Computed values

(11-20) ordered Sn₀.₇₅Si₀.₂₅ surface (R3m), hydrogen-terminated film, 6.7 Å thick; DFT (PBE); valence band maximum below the vacuum level 4.74 eV